First-principles data

crystal	space group	theory	result
AgMg2GaTe4	I-42m	HSE06+D3	total magnetic moment per atom 0.00 μ_B/atom
MgCdSeS	P3m1	HSEsol	calculated minimum direct band gap 2.35 eV; calculated SOC-corrected band gap 2.22 eV; mass density 4.09 g/cm^3; formation energy ΔE_cp relative to the most competing phases 64 meV/atom